First-principles data

1. GeSe (amorphous), reaction Ge-Ge + H2O → Ge-OH + H-Ge of one molecule with one Ge-Ge bond, at one 2.59 Å Ge–Ge bond chosen for both a low-energy transition state and a low-energy product, with the attacked Ge bonded to 2 Se and 1 Ge and the leaving Ge bonded to 3 Se and 1 Ge at 107°, 116° and 122° to the bond: rev-vdW-DF2 on r2SCAN+rVV10 geometries (remark: not checked against measurements; a learned potential made the glass) energy of the unreacted molecule adjacent to the bond vs. the isolated molecule and guest-free glass 0.04 eV
2. amorphous Si2N2O, reaction Si-O + H2S → Si-SH + H-O of one molecule with one Si-O bond, at one 1.64 Å bond picked as typical, with the attacked Si bonded to 1 O and 3 N, and the leaving O to 2 Si at an angle of 133° to the bond: r2SCAN on r2SCAN+rVV10 geometries (remark: not checked against measurements; a learned potential made the glass; other bonds change too) energy of the unreacted molecule adjacent to the bond vs. the isolated molecule and guest-free glass 2.06 eV
3. B/P co-doped amorphous silica (3 B and 2 P per 14 Si, Si28B6P4O75 supercell), reaction B-O + H2S → B-SH + H-O of one molecule with one B-O bond, one reaction site chosen for a low transition state: 1.37 Å bond, attacked B 3-fold coordinated by O, leaving O linked to 1 B and 1 Si at 118° from the bond: rev-vdW-DF2 on r2SCAN+rVV10 geometries (remark: not checked against measurements; the glass is a bond-switching model) energy of the unreacted molecule adjacent to the bond vs. the isolated molecule and guest-free glass -0.46 eV
4. amorphous silicon oxycarbide with 9% C and no H (modelled as Si42C10O64), reaction Si-O + H2S → Si-SH + H-O of one molecule with one Si-O bond, at one 1.66 Å bond picked as typical, with the attacked Si bonded to 3 O and 1 C, and the leaving O to 2 Si at an angle of 129° to the bond: r2SCAN+rVV10 (remark: not checked against measurements; the glass is a bond-switching model) energy of the unreacted molecule adjacent to the bond vs. the isolated molecule and guest-free glass -0.44 eV
5. GeSe2 (amorphous), reaction Ge-Se + HBr → Ge-Br + H-Se of one molecule with one Ge-Se bond, for one representative 2.36 Å Ge–Se bond, attacked Ge coordinated by 4 Se, leaving Se by 2 Ge, Ge–Se–Ge angle 102°: PBE0-D3(BJ) on r2SCAN+rVV10 geometries (remark: not checked against measurements; a learned potential made the glass) energy of the unreacted molecule adjacent to the bond vs. the isolated molecule and guest-free glass 0.46 eV
6. amorphous SiO2 of low density, reaction Si-O + H2 → Si-H + H-O of one molecule with one Si-O bond, at one 1.64 Å bond picked for a low product, with the attacked Si bonded to 4 O, and the leaving O to 2 Si at an angle of 134° to the bond: r2SCAN on r2SCAN+rVV10 geometries (remark: not checked against measurements; the glass is a bond-switching model) energy of the unreacted molecule adjacent to the bond vs. the isolated molecule and guest-free glass -0.04 eV
7. phosphosilicate glass (P/Si molar ratio 0.125, simulated as Si32P4O74), reaction P-O + CH3OH → P-OCH3 + H-O of one molecule with one P-O bond, scission of one 1.59 Å bond chosen for its low-energy product, with 4 O around the attacked phosphorus and 2 P subtending 132° at the leaving oxygen: r2SCAN on r2SCAN+rVV10 geometries (remark: not checked against measurements; the glass is a bond-switching model) energy of the unreacted molecule adjacent to the bond vs. the isolated molecule and guest-free glass 0.24 eV
8. Ta2O5 (amorphous), reaction Ta-O + HCl → Ta-Cl + H-O of one molecule with one Ta-O bond, for cleavage of one 2.01 Å bond selected for a low transition-state energy, where the attacked Ta has 5 O neighbors and the departing O has 3 Ta neighbors, with angles of 100° and 141° to the bond at that O: r2SCAN+rVV10 (remark: not checked against measurements; a learned potential made the glass; the search is unsure in glasses with a metal) energy of the unreacted molecule adjacent to the bond vs. the isolated molecule and guest-free glass 0.01 eV